Calculated properties

We ran r2SCAN on HSE06 geometries on interstitial Tc in diamond cubic Si (space group Fd-3m) (charge 0, spin 1/2, about D2d symmetry, nucleus: Si with 4 Si at 2.33 to 2.39 Å and 1 Tc at 2.45 Å, 2.45 Å from the atom with the most spin, mean of 4 alike) (remark: sensitive to the k-mesh; the isotropic part lacks core polarization) and found that its ²⁹Si a<sub>iso</sub> is -13.6 MHz and its anisotropic part b of the silicon-29 hyperfine interaction (where A∥ = a + 2b) is -9.53 MHz.